With GGA-PBEsol, we obtain for (Mg, Hf)-codoped wurtzite AlN (25% and 25% of cation sites, respectively) with the dopants ordered into continuous columns parallel to c (free of stress, Al24Mg12Hf12N48 per cell, coherent 180° polarization switching through the hexagonal layered form) (remark: not checked against measurements) a transition-state energy for polarization switching, relative to the initial polar state of 30.3 meV per formula unit, a total energy change on polarization reversal with the dopant configuration frozen of -1.5 meV per formula unit and a P_sp (half the switching charge along c) of 89.8 μC cm⁻².
Calculations on the Hf_{Al}-H_{i} associate in α-Al2O3 (charge -1, spin 1/2, about C1 symmetry, nucleus: Hf with 1 H at 1.76 Å and 6 O at 2.07 to 2.21 Å, part of the defect and with the most spin) with DD-PBE0 on HSE06 geometries yield a net unpaired spin inside the atomic Voronoi polyhedron of 0.593 electrons.
Calculations on the point defect Mn_{Ti} in tetragonal TiSrO3 (space group No. 140) (charge 0, spin 3/2, about C1 symmetry, nucleus: O with 1 Ti at 1.92 Å, 1 Mn at 1.95 Å and 2 Sr at 2.66 to 2.69 Å, 1.95 Å from the atom with the most spin) with DD-PBE0 on HSE06 geometries (remark: some of the distortion may be the host's own; its structure isn't quite that of the measured centre) yield a Fermi contact hyperfine coupling a_iso of ¹⁷O of 0.51 MHz, a uniaxial hyperfine constant b of the oxygen-17 nucleus (A∥ = a + 2b) of 1.84 MHz, a ¹⁷O quadrupolar coupling constant C_Q of -3.60 MHz and a net unpaired spin inside the atomic Voronoi polyhedron of 0.012 electrons.
Calculations on the reaction C-C + HBr → C-Br + H-C of one molecule with one C-C bond in hydrogenated amorphous carbon (a-C:H, 36 at.% H, C96H54 cell) (at one 1.58 Å bond picked for a low transition state, with the attacked C bonded to 1 H and 2 C, and the leaving C to 4 C at angles of 91°, 113° and 133° to the bond, before the molecule comes) with r²SCAN+rVV10 (remark: the glass is a bond-switching model) yield a net charge on the attacked C by Bader partitioning of -0.10 e and a q_Bader(leaving C) of -0.02 e.
With harmonic transition-state theory on r²SCAN+rVV10//rev-vdW-DF2, we obtain for the cleavage of Al(C2H5)2I* into Al(C2H5)2* and I* on the Al/Cu-terminated (101) surface of θ-phase CuAl2 (remark: the same calculation in rev-vdW-DF2 missed its lab check on barriers; a bond is so stretched that an adsorbate may be little more than its pieces; no saddle was found on the path) a log10 of the forward rate coefficient in s⁻¹ at 200 °C of 11.7, a log10 of the forward rate coefficient in s⁻¹ at 300 °C of 12.0 and a log10 of the forward rate coefficient in s⁻¹ at 400 °C of 12.2.
With r²SCAN with a full core hole, we obtain for an O atom (neighbours Ga at 1.93 Å (which has 4 O), In at 2.16 Å (6 O), In at 2.18 Å (5 O), In at 2.41 Å (6 O)) in amorphous In-Ga-Zn-O (In:Ga:Zn = 2:3:1) (undefected host, quenched structure no. 2, broadening width 1 eV, energies corrected to reproduce the experimental peak in ZnO) (remark: such values missed their lab check; a learned potential made the glass) an O K-edge onset energy (σ = 0.25 Mb) of 531.84 eV, a normalized first moment of the O K-edge XAS spectrum over 528–548 eV of 538.62 eV, a position of the 1st of 2 absorption peaks at the O K edge of 533.6 eV and an O K-edge XAS peak position (peak 2 of 2) of 538.3 eV.
Calculations on the first transition state in the aqueous oxidation of the Si-Si bond of Si(SiH3)(OH)2-SiH3 (a cluster model of silicon) by H2O2 (1 further explicit water, etchant at 1 mol/L, multistep oxidation; at this point: Si-O forms and 2 H transfers) with ωB97M-V/SMD//B3LYP-D4 yield a bond order (Wiberg) of the Si–Si linkage to the departing fragment of 0.88, a partial charge on the central Si from IAO population analysis of 1.09 e, an IAO charge on the leaving Si of 0.29 e and a WBI(Si–O, forming) of 0.44.
Calculations on tetragonal (P42/nmc) Hf0.5Zr0.5O2 co-doped with 3.12 at.% Ga and 3.12 at.% P (cation basis) (zero stress, one Hf15Zr15GaPO64 special quasirandom structure (SQS)) with r²SCAN (remark: not checked against measurements; the tetragonal cell is distorted, and is tetragonal only on average) yield an average ion-clamped dielectric constant ε_∞ of 4.81.
With HSE06 on r²SCAN geometries, we obtain for a Ga atom (bonded to 4 O; 3.36 Å from the defect) at an O vacancy holding two H (charge 0; as two H on metals; the missing O was bonded to 2 Ga and 1 Zn; nearest metals Ga at 2.0 Å, Zn at 2.0 Å, Ga at 2.3 Å, Ga at 3.2 Å and Ga at 3.2 Å) in amorphous Ga-Zn oxide (Ga:Zn = 2:1) (remark: such values missed their lab check; a learned potential made the glass) a gallium-71 quadrupolar coupling C_Q of -20.5 MHz.
Calculations on AlH(CH2CHCH2)_ads → Al(CH2CHCH2)_ads + H_ads on aluminum-terminated Ni2Al3(10-11) with RPBE//rev-vdW-DF2 yield an E_TS − E_IS, with the adsorbed reactant as initial state of 0.33 eV.
Calculations on the aqueous cleavage of the Zr-O bond of Zr(OH)3-OZr(OH)3 (a cluster model of ZrO2) by HF2⁻ with NH4⁺ (3 further explicit waters, etchant at 1 mol/L, its parts already together, an alternative to the lowest path found, a path on which the metal first binds the new group) with r²SCAN-D4/SMD//B3LYP-D4 (remark: this method missed its lab check; the metal has fewer neighbors than in many solids, so may react far more easily than its film; the metal may hold too few waters; ωB97M-V's barriers on metals are below measured ones; forms with a further bridge, which can be much lower, were left out) yield an effective activation Gibbs energy at 25 °C (maximum rise above the lowest preceding minimum, reactants included) of 43.6 kJ mol⁻¹.
With B3LYP-D4/C-PCM, we obtain for TS2, oxidation of Si-Si by the HO2⁻ ion in water, cluster SiH2(SiH3)-SiH3 (silicon model) (6 further explicit waters, etchant at 1 mol/L, multistep oxidation; at this point: Si-O forms, Si-Si breaks and O-O breaks) a Si–Si distance to the leaving group of 2.472 Å, an imaginary frequency magnitude of 540 cm⁻¹, a forming Si–O bond distance of 2.565 Å and a bond angle between the attacking and departing groups of 41 °.
With transition-state theory with Eckart tunneling on PBE0-D3(BJ)//ωB97X-D3(BJ), we obtain for the gas-phase ligand exchange Pt(MeCp)(CH3)3 + Zn(C2H5)2 → Pt(C2H5)(MeCp)(CH3)2 + Zn(C2H5)(CH3) (remark: not checked against measurements; a far lower saddle may exist; another path may be far faster) a log10(k_∞/cm³ molecule⁻¹ s⁻¹) at 200 °C of -35.2.
Calculations on vacancy-mediated Nb diffusion in AlV2C (space group No. 194) (substitutional on the Al site, paired with V_Al) with PBEsol on r²SCAN geometries (remark: the same calculation in r2SCAN missed its lab check; diffusion in real samples may be far faster) yield an activation energy of diffusion with equilibrium vacancies, referenced to bulk Al of 4.01 eV.
With DD-PBE0 on HSE06 geometries, we obtain for Ca on Ga's site next to Ge on Ga's site in wurtzite GaN (space group P63mc) (charge +1, spin 1/2, about C1 symmetry, nucleus: Ga with 4 N at 1.93 to 1.95 Å, 3.37 Å from the atom with the most spin) (remark: the isotropic part lacks core polarization) a Fermi contact term for ⁶⁹Ga of -12.2 MHz and a b(⁶⁹Ga) (axial hf term, A∥ = a + 2b) of 0.52 MHz.
Calculations on a Zn atom (bonded to 5 O at 1.95 to 2.32 Å) in amorphous In-Ga-Zn-O (In:Ga:Zn = 1:1:4) (non-defective cell, melt-quench realization 5) with r²SCAN with semicore states (remark: such values missed their lab check; a learned potential made the glass) yield a ⁶⁷Zn NQCC (C_Q) of -21.8 MHz.
Calculations on lithium- and niobium-codoped wurtzite GaN, with 4.17% and 4.17% of cation sites occupied, respectively (zero stress, one Ga44Li2Nb2N48 SQS supercell, best unconstrained minimum-energy path found for switching 48 f.u.) with r²SCAN (remark: not checked against measurements) yield a transition-state energy for polarization switching, relative to the initial polar state of 106.0 meV per formula unit.
Calculations on an N DB with three Ga back bonds near the Al2O3/(0001) GaN interface (1.0 Å into the GaN from interface 2, the N face, (000-1), of GaN against Al2O3, total charge 0, reaction: N-H + H′2 → N-H′ + HH′) with r²SCAN + transition-state theory with a kT/h prefactor (remark: one path at one site in one model; not checked against measurements) yield an order of magnitude, log10(k/s⁻¹), of the forward rate with zero-point vibrational energy correction at 125 °C of -24.7, an order of magnitude, log10(k/s⁻¹), of the forward rate with zero-point vibrational energy correction at 400 °C of -9.1, a log10 k_r (s⁻¹, ZPE-corrected, T = 125 °C) of -24.7 and a log10 k_r (s⁻¹, ZPE-corrected, T = 400 °C) of -9.1.
With G0W0@ωB97X-D3(BJ)//ωB97X-D3(BJ), we obtain for gaseous GeH2(OH2) (name: aquadihydridogermanium) an IE of occupied level 1, numbered from the top with degenerate levels merged of 8.5 eV, an IE of occupied level 2, numbered from the top with degenerate levels merged of 10.8 eV, an IE of occupied level 3, numbered from the top with degenerate levels merged of 13.9 eV, an IE of occupied level 4, numbered from the top with degenerate levels merged of 15.9 eV and an IE of occupied level 5, numbered from the top with degenerate levels merged of 17.6 eV.
Calculations on the Al_{Hf}-Ta_{Hf} associate in ZrHfO4 (space group No. 7) (polar orthorhombic phase, Hf and Zr in alternate (001) planes, charge 0, atom: Al with 6 O at 1.89 to 2.14 Å, part of the defect) with HSE06 ΔSCF on r²SCAN geometries (remark: such values missed their lab check, which had only other elements) yield an Al 2p BE shift referenced to the aluminum-on-hafnium defect with charge -1 of 0.04 eV.
With B3LYP-D4/C-PCM, we obtain for the second intermediate in the aqueous cleavage of the Si-O bond of Si(NH2)3-OSiH3 (a cluster model of silicon oxynitride) by HF with HCl (3 further explicit waters, etchant at 1 mol/L, its parts already together, associative path; at this point: adduct) a d(Si–O) for the bond to the leaving group of 1.713 Å, a length of the new Si-F bond of 1.712 Å and an angle subtended at the central atom by the added group and the leaving group of 93 °.
Calculations on the reaction Ir(EtCp)(cod)* → Ir(cyclo[C(CHCH3)CHCHCHCH])(cod)* + H* on Ir(111) precovered with 5.6 CO per nm² (1.61 nm² cell, cod: 1,5-cyclooctadiene) with harmonic transition-state theory on r²SCAN+rVV10//rev-vdW-DF2 (remark: the same calculation in rev-vdW-DF2 missed its lab check on clean surfaces' barriers; the barrier may be too high, as the path starts above the reactants' lowest state; any barrier to entering the layer is left out; only an estimate, as no saddle converged; may be too fast, as any rise to the separated fragments isn't counted) yield a log10 of the probability of reaction per impinging gas molecule at 300 °C, provided the layer does not block it of 0.0.
Calculations on gaseous Ru(vtms)(CO)3 (name: tricarbonyl(vinyltrimethylsilane)ruthenium) with binary-encounter-Bethe (BEB) theory on G0W0 levels//ωB97X-D3(BJ) (remark: not checked against measurements) yield an ionization rate constant K_iz for Maxwellian electrons at T_e = 2 eV of 1.2e-15 m³/s, an ionization rate constant K_iz for Maxwellian electrons at T_e = 3 eV of 8.1e-15 m³/s, an ionization rate constant K_iz for Maxwellian electrons at T_e = 5 eV of 4.7e-14 m³/s and an ionization rate constant K_iz for Maxwellian electrons at T_e = 10 eV of 2.4e-13 m³/s.
With rev-vdW-DF2//r²SCAN+rVV10, we obtain for Si(OEt)4 adsorbed on bare monoclinic HfO2(001) (coverage 0.95 per nm², reacted: split into SiC6H15O3 (on Hf and O) and C2H5O (on Hf), 1 Si-O bond opened) (remark: not checked against measurements; the surface is metastable, as it has a lower form; other products may be lower) a ΔE_ads, reactive, from the gas phase (exothermic < 0) of -3.69 eV.
Calculations on the surface step Ru(acac)2(CO)2* → Ru(acac)2(CO)* + CO* on a slab of Ru(0001) carrying 7.5 preadsorbed O atoms per nm² (1.59 nm² cell, acac: acetylacetonate) with harmonic transition-state theory on optB88-vdW//rev-vdW-DF2 (remark: the same calculation in rev-vdW-DF2 missed its lab check on clean surfaces' barriers; may be too fast, as any rise to the separated fragments isn't counted) yield a log10 of the forward rate coefficient in s⁻¹ at 200 °C of 8.9, a log10 of the forward rate coefficient in s⁻¹ at 300 °C of 9.6 and a log10 of the forward rate coefficient in s⁻¹ at 400 °C of 10.1.
With r²SCAN with HSE06 band edges, we obtain for the point defect Mn_{Mg} in tetragonal MgF2 (remark: less sure for a partly filled d or f shell; the host's gap may be too narrow; this method missed its lab check) a (0/+) defect level above the top of the valence band of 3.67 eV and a (0/+) defect level below the bottom of the conduction band of 5.79 eV.
Calculations on the reaction SiHCl3* → SiHCl2* + Cl* on Ni/Si-terminated NiSi(111) precovered with 1.9 (EtCp) per nm² (in-plane cell area 1.54 nm²) with RPBE//rev-vdW-DF2 (remark: the layer rearranges into a higher form than its reference, and a lower one may exist; the reactant is unbound in this method, so this means little) yield an E_TS − E_IS, with the adsorbed reactant as initial state of 1.38 eV.
Calculations on the reaction MoH2(Cp)* → MoH(Cp)* + H* on Mo(321) with harmonic transition-state theory on optB88-vdW//rev-vdW-DF2 (remark: the same calculation in rev-vdW-DF2 missed its lab check on barriers) yield a log10 of the forward rate coefficient in s⁻¹ at 300 °C of 11.1 and a log10 of the forward rate coefficient in s⁻¹ at 400 °C of 11.4.
With GGA-PBEsol, we obtain for the band of the O-H stretch of weakly hydrogen-bonded OH bonded to Si (one mode per cell) at the reacting site before the step O-HfBr3* + H2S → O-HfBr2(SH)* + HBr (earlier: HfBr4 binds at O-H and loses Br as HBr) on OH-terminated α-cristobalite SiO2(101) with 4.9 single Si-OH groups per nm² (in-plane cell area of 1.6 nm²) (remark: not checked against measurements; rough, from few k-points) an IR intensity per cell summed over both in-plane directions of 810 km/mol.
Calculations on a surface Ta atom (bonded to 5 N, and to N of the adsorbate; 0.7 Å below the adsorbate-free surface's top heavy atom) beside intact adsorbed trisilylamine on distorted cubic TaN(100) without adsorbates (adsorbed at an areal density of 0.65/nm²) with r²SCAN+rVV10 (remark: the thin slab distorts; the surface is metastable, as it has a lower form; at best metastable, as a reacted form is lower; a bond of the surface opens) yield a d_min(Ta–N) of 2.19 Å, a length of the longest tantalum–nitrogen bond of 2.39 Å and a substrate–adsorbate bond distance d(Ta–N) of 2.31 Å.
Calculations on R3m InGaZnO4 with W substituted for 4% of the Ga atoms (4.9×10²⁰ cm⁻³) (Ga and Zn on distinct layers, neutral supercell dopants, host r2SCAN lattice constants, 3m site symmetry, SOC neglected) with TASK on r²SCAN geometries (remark: not checked against measurements; another form is close in energy, and other methods may prefer it) yield a magnetic moment per impurity atom of 2.04 Bohr magnetons, an on-site magnetic moment of tungsten of 1.63 Bohr magnetons and a magnetic moment on the atoms neighboring W of 0.06 Bohr magnetons.
Calculations on an ordered monolayer of the carboxylic acid C13H26O2 (R-COOH → RCOO* + ½ H2, R = dodecyl) on pristine Ti(0001) (grafting density 5.39 molecules/nm², 2 per simulation cell) with rev-vdW-DF2 (remark: r2SCAN+rVV10's magnetism here may be an artefact; a carboxylate has bent over, and binds through its carbon too; without spin, though the layer may be magnetic) yield a gauche defect count of the molecular tails of 0 per cell, a mean number of surface anchoring bonds of 9 per molecule, an average O(molecule)–Ti(surface) bond distance of 2.12 Å and an average C(molecule)–Ti(surface) bond distance of 2.39 Å.